{"formula": "orthorhombic Na2Ag2OTe", "sg": "Cmm2", "case": "(100) facet, 16.3 Å film", "xc": "DFT (PBE)", "mean distance to the nearest neighbour [Å]": 2.208, "distance between the film's outermost nuclei [Å]": 12.36, "shortest distance between two atoms [Å]": 2.054}
{"formula": "orthorhombic NiCoSi2", "sg": "Pmn21", "xc": "DFT (LDA)", "volume [Å³ per atom]": 11.4}
{"formula": "cubic Ru4Mn8Si3Ge", "sg": "P-43m", "xc": "DFT (PBEsol)", "remark": "doubtful", "density [g/cm³]": 8.730, "mean distance to the nearest neighbour [Å]": 2.480, "lattice constant a [Å]": 5.752, "mean distance from Si to its 8 nearest neighbours [Å]": 2.484, "mean distance from Ge to its 8 nearest neighbours [Å]": 2.512}
{"formula": "PtO2", "sg": "P63mc", "case": "sheet, 4 layers", "xc": "PET-OMat-S+D3(BJ) (machine-learned potential)", "cleavage energy [J/m²]": 0.50}